When the Pt-Ni-Al compound Pt₃NiAl₄ [R3, rhombohedral] (+2% uniaxial strain along [1-100]) is calculated with PBEsol, the c lattice constant is 8.264 Å, the ρ is 11.15 g cm⁻³, the mean nearest-neighbour (NN) spacing is 2.512 Å, the shortest Pt–X distance (X in the first shell) is 2.502 Å, the maximum first-shell Pt–neighbour separation r_max is 3.088 Å and the strain averaged over the two transverse directions is -0.622 %.
When unstrained BMo (Bg, I41/amd) is measured, a = 3.12, c = 17 Å. When unstrained BMo (α, I41/amd) is measured, the density is 8.8 g/cm³. When alpha-BMo (+2% biaxial strain in the (100) plane) is calculated with r2SCAN, the c lattice constant is 17.32 Å, the ρ is 8.357 g cm⁻³, the mean nearest-neighbour (NN) spacing is 2.103 Å, the shortest B–X distance (X in the first shell) is 1.857 Å, the maximum first-shell B–neighbour separation r_max is 1.900 Å and the strain perpendicular to the (100) plane is -1.228 %.